First-principles data

According to HISS, a dangling bond of N3≡Ga• type near the GaN(1-100)/Si3N4 interface (within GaN, 0.6 Å from interface no. 1) (remark: one site in one model; shallow levels aren't counted) has a stable charge with the Fermi level at the VBM of GaN of 1 e and a stable charge with the Fermi level at the CBM of GaN of 0.00 e.